{"formula": "Pb3STe2", "sg": "I4/mmm, tetragonal", "case": "(100) facet, 11.1 Å film", "xc": "DFT-PBEsol", "remark": "doubtful", "surface energy [J/m2]": 0.32}
{"formula": "MnS", "sg": "Fm-3m", "case": "(001) surface, 7.4 Å film", "xc": "DFT-PBEsol", "remark": "not the ground state; doubtful: the reference from which the result counts may be unsound", "surface energy [J/m2]": 0.50}
{"formula": "Nb5CN4", "sg": "I4/m, tetragonal", "case": "(001) facet, 4.4 Å film", "xc": "PET-OMat-S (machine-learned potential)", "surface energy [J/m2]": 1.01}
{"formula": "ordered Mg0.75Zn0.25O", "sg": "P3m1, trigonal", "case": "(11-20) facet, 4.8 Å film", "xc": "rigid-ion Morse (force field)", "surface energy [J/m2]": 1.25}
{"formula": "tetragonal WSi2", "sg": "I4/mmm", "case": "(110) surface, 4.6 Å film", "xc": "PET-OMAD-S (machine-learned potential)", "surface energy [J/m2]": 2.31}
{"formula": "AgCoAl", "sg": "I4mm", "case": "(110) surface, 8.2 Å film", "xc": "MACE-MPA-0 (machine-learned potential)", "surface energy [J/m2]": 1.40}
{"formula": "hcp Sc", "sg": "P63/mmc, hexagonal", "case": "(0001) facet, 5.1 Å film", "xc": "DFT-PBEsol", "surface energy [J/m2]": 1.30}
{"formula": "InGaP2", "sg": "P3m1", "case": "(11-20) surface, 10.0 Å film", "xc": "WC", "remark": "doubtful: it includes the strain energy of another functional's geometry", "surface energy [J/m2]": 0.62}
{"formula": "InGaAlSb3", "sg": "P3m1, trigonal", "case": "(11-20) facet, 8.9 Å film", "xc": "PET-MAD-S 1.6 (machine-learned potential)", "surface energy [J/m2]": 0.54}
{"formula": "Cd3S2Se", "sg": "P3m1, trigonal", "case": "(11-20) facet, 4.3 Å film", "xc": "DFT-PBE", "surface energy [J/m2]": 0.25}
{"formula": "SnSi4C3Ge2", "sg": "P3m1", "case": "(11-20) surface, 5.2 Å film", "xc": "PBE+D3(BJ)", "remark": "doubtful: it includes the strain energy of another functional's geometry", "surface energy [J/m2]": 1.06}
{"formula": "Zr2CN", "sg": "P-3m1, trigonal", "case": "(10-10) facet, 8.4 Å film", "xc": "PET-MAD-S 1.6 (machine-learned potential)", "surface energy [J/m2]": 2.55}
{"formula": "δ-HfN", "case": "(001) facet, 6.8 Å film", "xc": "PET-OMAD-S (machine-learned potential)", "surface energy [J/m2]": 1.40}
{"formula": "ordered PbS0.5Se0.5", "sg": "R-3m, rhombohedral", "case": "(11-20) facet, 8.6 Å film", "xc": "revPBE", "remark": "doubtful: it includes the strain energy of another functional's geometry", "surface energy [J/m2]": 0.14}
{"formula": "BaAg2SnS4", "sg": "I222, orthorhombic", "case": "(001) facet, 4.2 Å film", "xc": "PBEsol+D3(BJ)", "remark": "doubtful: it includes the strain energy of another functional's geometry", "surface energy [J/m2]": 0.62}
{"formula": "CsCl-type IrGa", "sg": "Pm-3m, cubic", "case": "(110) facet, 8.7 Å film", "xc": "PET-OMat-S (machine-learned potential)", "surface energy [J/m2]": 1.11}
{"formula": "Cd3SeTe2", "sg": "Imm2, orthorhombic", "case": "(010) facet, 20.2 Å film", "xc": "DFT-r2SCAN", "surface energy [J/m2]": 0.27}
{"formula": "Ag2CuSn", "sg": "Pmn21, orthorhombic", "case": "(100) facet, 6.9 Å film", "xc": "DFT-PBEsol", "surface energy [J/m2]": 0.86}
{"formula": "ordered K0.5Na0.5I", "sg": "R-3m, rhombohedral", "case": "(11-20) facet, 4.7 Å film", "xc": "DFT-r2SCAN", "remark": "doubtful: it includes the strain energy of another functional's geometry", "surface energy [J/m2]": 0.17}
{"formula": "beta-Ge3N4", "sg": "P63/m, hexagonal", "case": "(0001) facet, 6.2 Å film", "xc": "DFT-r2SCAN", "remark": "doubtful: it includes the strain energy of another functional's geometry", "surface energy [J/m2]": 2.17}
{"formula": "RuAs4", "sg": "P21/c, monoclinic", "case": "(010) facet, 7.6 Å film", "xc": "r²SCAN+rVV10", "remark": "doubtful: it includes the strain energy of another functional's geometry", "surface energy [J/m2]": 1.51}
{"formula": "CoNiGeSi", "sg": "P21", "case": "(100) surface, 4.6 Å film", "xc": "DFT-PBEsol", "remark": "doubtful: it includes the strain energy of another functional's geometry", "surface energy [J/m2]": 1.40}
{"formula": "hcp Hf", "sg": "P63/mmc", "case": "(10-10) surface, 11.0 Å film", "xc": "DFT-PBEsol", "surface energy [J/m2]": 2.06}
{"formula": "ordered CoGa0.5Al0.5", "sg": "P4/mmm, tetragonal", "case": "(110) facet, 8.0 Å film", "xc": "DFT-PBEsol", "surface energy [J/m2]": 2.07}
{"formula": "rock salt InN", "sg": "Fm-3m, cubic", "case": "(001) facet, 9.3 Å film", "xc": "DFT-PBE", "remark": "doubtful: it includes the strain energy of another functional's geometry", "surface energy [J/m2]": 0.67}
{"formula": "eta-MgZn2", "sg": "P63/mmc", "case": "(10-10) surface, 13.4 Å film", "xc": "SevenNet-0 (machine-learned potential)", "surface energy [J/m2]": 0.65}
{"formula": "Cd2SnO4", "sg": "Pbam", "case": "(010) surface, 10.0 Å film", "xc": "PBE+D3(BJ)", "remark": "doubtful: it includes the strain energy of another functional's geometry", "surface energy [J/m2]": 1.15}
{"formula": "InBP2", "sg": "R3m, rhombohedral", "case": "(11-20) facet, 7.4 Å film", "xc": "DFT-PBE", "surface energy [J/m2]": 0.09}
{"formula": "Al2PAs", "sg": "P3m1", "case": "(11-20) surface, 15.7 Å film", "xc": "DFT-PBEsol", "surface energy [J/m2]": 0.79}
{"formula": "orthorhombic NiGe", "sg": "Pnma", "case": "(001) surface, 5.7 Å film", "xc": "DFT-PBEsol", "surface energy [J/m2]": 1.61}
{"formula": "ZrTiSi4", "sg": "F222", "case": "(110) surface, 8.6 Å film", "xc": "PET-OMAD-S (machine-learned potential)", "surface energy [J/m2]": 2.11}
{"formula": "TaNbSe8", "sg": "P422", "case": "(110) surface, 8.3 Å film", "xc": "r²SCAN+D3(BJ)-ATM", "remark": "doubtful: it includes the strain energy of another functional's geometry", "surface energy [J/m2]": 0.23}